Calculated properties

Task: estimate the rev-vdW-DF2 result for an ordered monolayer of the thiol C6H6S (R-SH → RS* + H*, R = phenyl, H* on a surface anion) on pristine (0001) surface of hexagonal La2O3 (coverage 3.74 molecules nm⁻², 2 per surface cell) (remark: not checked against measurements; includes a rearrangement of the surface).
Answer: grafting energy per molecule from the vapour onto the ungrafted surface (favourable when negative) -1.74 eV and reaction energy per unit area relative to the uncoated surface and gas-phase molecules (negative = favorable) -6.5 eV/nm²

Task: estimate the rev-vdW-DF2 result for an ordered monolayer of the phosphonic acid C10H6F17O3P (R-PO(OH)2 → RPO3H* + ½ H2, R = 1H,1H,2H,2H-perfluorodecyl) on pristine Rh(111) (coverage 2.3 molecules nm⁻², 1 per surface cell) (remark: not checked against measurements).
Answer: grafting energy per molecule from the vapour onto the ungrafted surface (favourable when negative) -1.73 eV, reaction energy per unit area relative to the uncoated surface and gas-phase molecules (negative = favorable) -4.0 eV/nm² and substrate work function before coating 5.46 eV

Q: What does rev-vdW-DF2 give for an ordered monolayer of the amine C18H39N (R-NH2 → RNH2*, R = octadecyl) on clean rutile SnO2(110) slab (coverage 3.11 molecules nm⁻², 2 per surface cell) (remark: not checked against measurements; sensitive to the slab's thickness)?
A: The grafting energy per molecule from the vapour onto the ungrafted surface (favourable when negative) is -3.19 eV and the reaction energy per unit area relative to the uncoated surface and gas-phase molecules (negative = favorable) is -9.9 eV/nm².

Task: estimate the r²SCAN+rVV10 on rev-vdW-DF2 geometries result for an ordered monolayer of the carboxylic acid C7HF5O2 (R-COOH → RCOO* + H*, R = pentafluorophenyl, H* on a surface anion) on bare monoclinic HfO2(-111) substrate (coverage 3.44 molecules nm⁻², 3 per surface cell) (remark: not checked against measurements).
Answer: grafting energy per molecule from the vapour onto the ungrafted surface (favourable when negative) -3.13 eV

Task: estimate the optB88-vdW on rev-vdW-DF2 geometries result for an ordered monolayer of the thiol C2H6S (R-SH → RS* + ½ H2, R = ethyl) on pristine Pt(111) (coverage 3.75 molecules nm⁻², 1 per surface cell) (remark: not checked against measurements).
Answer: grafting energy per molecule from the vapour onto the ungrafted surface (favourable when negative) -1.61 eV

Q: What does r²SCAN+rVV10 on rev-vdW-DF2 geometries give for an ordered monolayer of the amine C4H11N (R-NH2 → RNH2*, R = butyl) on pristine Pd(111) (coverage 4.36 molecules nm⁻², 2 per surface cell) (remark: not checked against measurements; r2SCAN+rVV10's magnetism here may be an artefact)?
A: The grafting energy per molecule from the vapour onto the ungrafted surface (favourable when negative) is -1.29 eV and the substrate work function before coating is 5.34 eV.

Task: estimate the optB88-vdW on rev-vdW-DF2 geometries result for an ordered monolayer of the phosphonic acid C4H11O3P (R-PO(OH)2 → RPO3H* + ½ H2, R = butyl) on pristine Cu(110) (coverage 3.19 molecules nm⁻², 2 per surface cell) (remark: not checked against measurements; a thicker slab binds a little more weakly).
Answer: grafting energy per molecule from the vapour onto the ungrafted surface (favourable when negative) -2.34 eV

Q: What does optB88-vdW on rev-vdW-DF2 geometries give for an ordered monolayer of the thiol C2H6S (R-SH → RS* + H*, R = ethyl, H* on a surface anion) on bare AlN(10-10) (3.24 molecules per nm², 1 per cell) (remark: not checked against measurements)?
A: The grafting energy per molecule from the vapour onto the ungrafted surface (favourable when negative) is -3.23 eV.

Task: estimate the r²SCAN+rVV10 on rev-vdW-DF2 geometries result for an ordered monolayer of the carboxylic acid C12H25NO2 (R-COOH → RCOO* + ½ H2, R = 11-aminoundecyl) on pristine W(110) (coverage 4.72 molecules nm⁻², 1 per surface cell) (remark: not checked against measurements; a carboxylate has bent over, and binds through its carbon too).
Answer: grafting energy per molecule from the vapour onto the ungrafted surface (favourable when negative) -3.34 eV

Task: estimate the r²SCAN+rVV10 on rev-vdW-DF2 geometries result for an ordered monolayer of the sulfonic acid C18H38O3S (R-SO3H → RSO3* + H*, R = octadecyl, H* on a surface anion) on clean rutile GeO2(110) slab (coverage 2.8 molecules nm⁻², 1 per surface cell) (remark: not checked against measurements; sensitive to the slab's thickness).
Answer: grafting energy per molecule from the vapour onto the ungrafted surface (favourable when negative) -4.10 eV

Task: estimate the optB88-vdW on rev-vdW-DF2 geometries result for an ordered monolayer of the carboxylic acid C3H6O2 (R-COOH → RCOO* + H*, R = ethyl, H* on a surface anion) on clean rutile TiO2(110) slab (coverage 2.61 molecules nm⁻², 1 per surface cell) (remark: not checked against measurements; sensitive to the slab's thickness).
Answer: grafting energy per molecule from the vapour onto the ungrafted surface (favourable when negative) -2.00 eV

Q: What does optB88-vdW on rev-vdW-DF2 geometries give for an ordered monolayer of the sulfonic acid C18H38O3S (R-SO3H → RSO3* + H*, R = octadecyl, H* on a surface anion) on bare β-Ga2O3(010) (2.91 molecules per nm², 2 per cell) (remark: not checked against measurements; the uncoated surface has a lower, rebuilt form)?
A: The grafting energy per molecule from the vapour onto the ungrafted surface (favourable when negative) is -5.02 eV.

Q: What does optB88-vdW on rev-vdW-DF2 geometries give for an ordered monolayer of the thiol C12H23F3S (R-SH → RS* + H*, R = 12,12,12-trifluorododecyl, H* on a surface anion) on bare GaN(10-10) (3.04 molecules per nm², 1 per cell) (remark: not checked against measurements)?
A: The grafting energy per molecule from the vapour onto the ungrafted surface (favourable when negative) is -4.19 eV.

Q: What does BEEF-vdW on rev-vdW-DF2 geometries give for an ordered monolayer of the thiol C18H38S (R-SH → RS* + ½ H2, R = octadecyl) on bare CoSi2(111), ending in a Si-Co-Si trilayer (coverage 5.47 molecules nm⁻², 2 per surface cell) (remark: not checked against measurements)?
A: The grafting energy per molecule from the vapour onto the ungrafted surface (favourable when negative) is 0.13 eV and the substrate work function before coating is 5.36 eV.

Q: What does optB88-vdW on rev-vdW-DF2 geometries give for an ordered monolayer of the sulfonic acid C4H10O3S (R-SO3H → RSO3* + ½ H2, R = butyl) on pristine Al(111) (coverage 4.84 molecules nm⁻², 1 per surface cell) (remark: not checked against measurements; a thicker slab binds a little more weakly)?
A: The grafting energy per molecule from the vapour onto the ungrafted surface (favourable when negative) is -2.56 eV.

Task: estimate the r²SCAN+rVV10 on rev-vdW-DF2 geometries result for an ordered monolayer of the alcohol C12H26O (R-OH → RO* + ½ H2, R = dodecyl) on pristine Au(111) (coverage 3.92 molecules nm⁻², 2 per surface cell) (remark: not checked against measurements; without the herringbone reconstruction).
Answer: grafting energy per molecule from the vapour onto the ungrafted surface (favourable when negative) -0.15 eV and substrate work function before coating 5.30 eV